Task: estimate the PBE0-D3(BJ)//ωB97X-D3(BJ) result for the gas-phase ion-pair formation e⁻ + GaCl(NEt2) → GaCl⁻ + NEt2⁺ (rearranged) + e⁻ (remark: not checked against measurements).
Answer: thermochemical threshold Eth(0 K) 5.70 eV

Task: estimate the r2SCAN+rVV10 result for a substrate-free HfO₂ film 6 cation layers thick, cut parallel to the (001) plane of the tetragonal P42/nmc crystal (indexed on a 3.6 × 3.6 × 5.2 Å cell, with 2 × (O replaced by 2 F) on each face per 25 Å² cell) (remark: not checked against measurements; it may have no barrier to the lower form; only metastable).
Answer: effective coordination number in cation layer 1 from the surface, averaged over both faces 6.6, effective coordination number in cation layer 2 from the surface, averaged over both faces 7.2 and effective coordination number in cation layer 3 from the surface, averaged over both faces 7.1

Q: What does DD-r2SCAN give for the B_{Si}–Fᵢ center in 4H-SiC (in its lowest form at each charge) (remark: not checked against measurements)?
A: The lowest principal elastic dipole moment at charge 0 (positive sign: defect expands the lattice) is -6.4 eV, the middle principal value of the elastic dipole tensor Pij at q = 0 (positive = expands the crystal) is -4.4 eV and the maximum eigenvalue of the elastic dipole tensor Pij for q = 0 (positive = expansive) is 28.0 eV.

Q: What does r²SCAN give for an O atom (bonded to 3 In; 3.27 Å from the defect) at interstitial H (charge -1; as a hydroxyl; nearest metals In at 2.7 Å, In at 2.7 Å, In at 2.7 Å, Ga at 2.8 Å and In at 3.2 Å) in In-Ga-O in the amorphous phase (In:Ga at. ratio 3:1) (remark: such values missed their lab check; a learned potential made the glass; metals trap two of the electrons, and in HSE06 such forms are almost never as stable as charge +1; includes a lasting rearrangement of the glass)?
A: The ¹⁷O C_Q is -2.17 MHz and the ηQ is 0.80.

Q: What does HSE06-D3(BJ) give for the band of the symmetric N-H stretch of weakly hydrogen-bonded NH2 bonded to Si (2 modes per cell) at the reacting site before the step N-H* + SiMe3Cl → N-SiMe2Cl* + CH4 on β-phase Si₃N₄ (0001) surface with areal densities of 6.0 NH₂/nm² and 6.0 NH/nm² (1.5 nm² cell) (remark: such values missed their lab check in r2SCAN+rVV10)?
A: The intensity-weighted centroid of the harmonic frequencies is 3549 cm^-1.

Task: estimate the r2SCAN-D4//ωB97X-D3(BJ) result for the gas-phase dissociative electron attachment e⁻ + GaHCl2 → GaCl2 + H⁻ (remark: not checked against measurements).
Answer: thermochemical threshold Eth(0 K) 2.49 eV

Task: estimate the CCSD(T)//ωB97X-D3(BJ) result for the homogeneous gas reaction in which TaCl₅ and SiH₂I₂ swap ligands to yield TaCl₄I and SiH₂ClI (remark: not checked against measurements).
Answer: reaction enthalpy ΔHr (298 K) -3.3 kJ/mol

Q: What does HSE give for CaAl2Si2 (P-3m1) (r2SCAN structure) (remark: its Fermi surface is small, so slight doping could change this greatly)?
A: The ρ₀λ product along a (constant mean free path approximation) is 213 ×10⁻¹⁶ Ω m², the ρ₀λ product along c (constant mean free path approximation) is 549 ×10⁻¹⁶ Ω m² and the resistivity-mean free path product ρλ in the constant-λ approximation (from the orientationally averaged conductivity) is 268 ×10⁻¹⁶ Ω m².

Task: estimate the r2SCAN ΔSCF on r2SCAN+rVV10 geometries result for a C atom (bonded to 3 H and Al) of intact adsorbed AlMe2Cl on clean C54-TiSi₂(001) slab (coverage 0.64 per nm²) (remark: not checked against measurements; the thin slab distorts; the surface is metastable, as it has a lower form; at best metastable, as a reacted form is lower).
Answer: shift in C 1s binding energy from that of C bonded to 3 H and Al in gas-phase dimethylaluminum chloride (DMAC), after adding the surface's pre-adsorption work function -2.37 eV, initial-state part of the C 1s shift (relative to C bonded to 3 H and Al in gaseous AlMe2Cl, after adding the adsorbate-free surface's work function) -0.49 eV and final-state (screening) part of the C 1s shift (relative to C bonded to 3 H and Al in gaseous AlMe2Cl, after adding the adsorbate-free surface's work function) -1.88 eV

Q: What does HSE06 on r2SCAN+rVV10 geometries give for polar orthorhombic (Pca21) Hf0.5Zr0.5O2 with Sn on 6.25% of the cation sites and uncompensated vacancies on 3.12% of the O sites (stress-free, one quasi-random Hf15Zr15Sn2O62 cell, uniform polarization reversal with oxygen crossing the cation planes, through Pbcm) (remark: not checked against measurements)?
A: The polarisation switching barrier is 159.3 meV per formula unit.

Q: What does optB88-vdW//rev-vdW-DF2 give for *SiF₃I → *SiF₂I + *F on t-MoSi₂(112) (tetragonal phase, Si-terminated) (remark: the same calculation in rev-vdW-DF2 missed its lab check; only an estimate, as no saddle converged)?
A: The ETS − EIS, with the adsorbed reactant as initial state is 0.73 eV and the ETS relative to the gas-phase reactant is 0.27 eV.

Task: estimate the r2SCAN+rVV10 result for tricarbonyl(2,3-dimethylbutadiene)ruthenium adsorbed on a full inhibitor layer of aniline (bound by aniline → C6H6N* + ½ H2; 5.4 per nm²) on clean (111) facet of Cu (1.48 nm² cell).
Answer: nearest-neighbor distance from the molecule's O to inhibitor H 2.48 Å, Δz of the precursor's Ru from the undisturbed layer's top heavy atom, positive above it 4.4 Å and adsorbate net charge from Bader analysis -0.01 e

Task: estimate the ωB97M-V//ωB97X-D3(BJ) result for gaseous YCl2(OMe2) (name: dichloro(dimethyl ether)yttrium) (remark: not checked against measurements).
Answer: adiabatic IP 5.37 eV

Q: What does ωB97M-V without VV10//ωB97X-D3(BJ) give for gaseous GeH2(OMe)2 (name: dimethoxygermane) (remark: not checked against measurements)?
A: The static isotropic electronic polarizability α_iso is 9.59 Å^3.

Task: estimate the rev-vdW-DF2//r2SCAN+rVV10 result for the reaction Al(NMe2)2* + F* + Ga(NMe2)3(g) → Al(NMe2)3* + GaF(NMe2)2(g) at a top Al atom (originally bonded to 2 O and 2 F) on amorphous Al2O3 with 7.2 F per nm² (1.11 nm² cell) (remark: not checked against measurements; a state may be metastable; one patch of a glass that a learned potential made; the surface is metastable, as it has a lower form).
Answer: reaction energy of the ligand uptake step 0.40 eV

Q: What does r2SCAN+rVV10 give for the etch step H2O2(g) → H2O (near the surface, with no covalent bond to it) + O (on the site's own Si and its neighbour Ge), with the surface's Si-Ge (the named bond) parted (the first reaction of H2O2 near the Si-Ge dimer bond of (*Ge)(*GeH)(*Si)SiH) on Si₀.₅Ge₀.₅(100)-(2×1) with one H per dimer atom (at a site where one Si atom starts bonded to H at 1.49, Si at 2.36, Ge at 2.40, Ge at 2.45 Å, 1.22 nm² cell) (remark: one random arrangement of the alloy)?
A: The difference in zero-point energy between the transition state and the adsorbed state (TS minus adsorbed) is -0.05 eV, the ZPE correction to ETS (referenced to separated reactants) is -0.01 eV, the ZPE correction to the adsorption energy before reaction is 0.03 eV and the zero-point contribution to the reaction energy, referenced to the separated reactants and taken to the product is 0.04 eV.

Task: estimate the r2SCAN on HSE06 geometries result for interstitial Ir in diamond cubic Si (Fd-3m) (charge 0, spin 1/2, about Cs symmetry, nucleus: Si with 4 Si at 2.35 to 2.36 Å, 8.12 Å from the atom with the most spin, mean of 2 alike) (remark: the isotropic part lacks core polarization).
Answer: ²⁹Si isotropic hyperfine coupling constant -14.1 MHz and silicon-29 dipolar hyperfine coupling constant (A∥ − A_iso)/2 -1.58 MHz

Q: What does LAK on r2SCAN geometries give for a Ga atom (bonded to 4 O; 3.45 Å from the defect) at an O vacancy (charge +2; the missing O was bonded to 2 In and 1 Ga; nearest metals Ga at 2.1 Å, In at 2.4 Å, In at 2.8 Å, Ga at 3.5 Å and In at 3.8 Å) in a-InGaZnO₄ model prepared by cooling at 270 K/ps (remark: such values missed their lab check; a learned potential made the glass; includes a lasting rearrangement of the glass)?
A: The gallium-71 quadrupolar coupling C_Q is 20.0 MHz.

Q: What does r²SCAN give for an O vacancy near the interface of amorphous SiO2 on amorphous InGaZnO4 (model 2) (5.4 Å into the amorphous SiO2 from interface 1, total charge 0, reaction: Si-Si + H2S → Si-SH + H-Si) (remark: one path at one site in one model; an end point may not be fully relaxed; the path dips below its start; not checked against measurements)?
A: The reaction energy ΔEr (EFS − EIS) is 0.36 eV.

Q: What does a mean-field microkinetic model on RPBE//rev-vdW-DF2 (worse than guessing on published processes) give for thermal ALD of RhSi on Si-terminated MnP-type RhSi(011) (axes b < a < c) from Rh(acac)(CO)2, then SiH2Cl2 (doses: 10 Pa for 2 s then 100 Pa for 10 s, with 5 s purges, acac: acetylacetonate) (remark: this model missed its lab check; growth from the precursor alone may be false; the precursor already loosens a ligand as it lands; the model has no sink for the precursor's carbon, so any that stays limits growth; some by-products' volatility is assumed; self-limited growth, off the film's composition, with solid SiO2 favoured)?
A: The net number of Rh atoms deposited per unit area per cycle at 400 °C is 0.36 atoms/nm² and the net number of Si atoms deposited per unit area per cycle at 400 °C is 0.21 atoms/nm².

Task: estimate the r2SCAN+rVV10//rev-vdW-DF2 result for the dissociation of adsorbed AlHCl₂ into adsorbed AlCl₂ and H on the Al/Ni-terminated NiAl(110) surface (remark: this method puts whole depositions too far uphill).
Answer: ΔE of reaction with adsorbates at infinite separation -0.15 eV

Task: estimate the transition-state theory on rev-vdW-DF2//r2SCAN+rVV10 result for the etch step *Rh + *Br → RhBr(g) (the Rh is an adatom, and takes Br from the terrace) on Rh(111) whose terrace holds 1.0 Br atoms per nm² (0.99 nm² cell) (remark: not checked against measurements; its electronic state is in doubt; r2SCAN+rVV10's magnetism here may be an artefact; the products lie above the transition state).
Answer: common logarithm of k in s⁻¹ from the starting state of the path, 25 °C 9.7, common logarithm of k in s⁻¹ from the starting state of the path, 250 °C 11.0 and common logarithm of k in s⁻¹ from the starting state of the path, 600 °C 11.6

Q: What does DD-RSH-CAM give for C on Se's site in alpha-GeSe (Pnma)?
A: The minimum C–Ge interatomic distance in charge state 0 is 1.82 Å, the magnitude of the C displacement from its lattice site for defect charge 0 is 0.62 Å, the minimum C–Ge interatomic distance in charge state -1 is 2.00 Å, the magnitude of the C displacement from its lattice site for defect charge -1 is 0.43 Å, the minimum C–Ge interatomic distance in charge state -2 is 2.00 Å and the magnitude of the C displacement from its lattice site for defect charge -2 is 0.40 Å.

Task: estimate the HSE result for W (remark: not checked against measurements).
Answer: Sharvin conductance per unit area through the (001) plane 0.796 ×10¹⁵ S/m², Sharvin conductance per unit area through the (110) plane 0.713 ×10¹⁵ S/m², Sharvin conductance per unit area through the (111) plane 0.751 ×10¹⁵ S/m² and average Sharvin conductance per unit area over all plane orientations 0.753 ×10¹⁵ S/m²